Simulation summary

## InAl2N3 in Cm
HSE06@PBE results
calculated electronic band gap: 2.96 eV

## Zn2HfGeO6 in R3
DFT (PBEsol) results
B_0: 212 GPa

## Hf4C3N in Pm-3m
DFT-LDA results
B_0: 279 GPa

## NaLiCO3 in C2/m
DFT (PBE) results
remark: doubtful
reciprocal of the direction-averaged inverse hole effective mass: 2.459 m0

## VTiSi2 in Pmmm, neutral Ti monovacancy (v(Ti)), 32 atoms/cell
DFT (r2SCAN) results
mean density of states in a window of roughly ±0.4 eV centred on E_F: 0.629 states/eV per atom

## FeCu4Al5 in P4/mmm, Ru-for-Fe substitution (Ru(Fe)), 1 in every 4 substituted
DFT (r2SCAN) results
mean density of states in a window of roughly ±0.4 eV centred on E_F: 0.241 states/eV per atom

## ordered Hf0.6Zr0.4S2 in C2/m, ultrathin sheet, thickness of 2 layers
r2SCAN+D3(BJ) results
cleavage energy: 0.35 J/m2

## VTaC2 in I41/amd
DFT (PBEsol) results
mean density of states in a window of roughly ±0.4 eV centred on E_F: 0.504 states/eV per atom

## ordered Mg0.8Zn0.2O (0 1 0) surface in Immm, 4.2 Å slab
SevenNet-0 (machine-learned potential) results
surface energy γ: 0.85 J/m2

## ordered YSc0.5In0.5N2 in R-3m
SevenNet-l3i5 (machine-learned potential) results
isotropic shear modulus μ (Hill approximation): 95.41 GPa
Hill-averaged Young's modulus: 242.1 GPa
elastic stiffness constant C11: 314.7 GPa
elastic stiffness constant C12: 117.5 GPa
elastic stiffness constant C13: 99.47 GPa
elastic stiffness constant C33: 308.6 GPa

## TaMoN2 (11-20) surface in P6_3/mmc, 4.4 Å slab
rev-vdW-DF2 results
mean density of states in a window of roughly ±0.2 eV centred on E_F: 0.810 states/eV per atom

## ordered Si0.5Ge0.5 in Iba2, Sn-for-Ge substitution (Sn(Ge)), 1 in every 16 substituted
DFT (PBE) results
mean density of states in a window of roughly ±0.4 eV centred on E_F: 0.159 states/eV per atom